DFT results

crystal & space group & case & method & computed band-gap energy [eV] \\
\hline
tripotassium vanadate & I-42m & (100) face, film thickness 13.9 Å & HSE06 hybrid DFT & 4.22 \\
CaSb2F12 & P-1 & - & HISS+SOC & 8.72 \\
RuCo2CuAl4 & I4/mmm & - & HSE06 hybrid DFT & 0.00 \\
Cs2Ge3Te5 & C2/m & (010) face, film thickness 8.7 Å & AM05 & 0.00 \\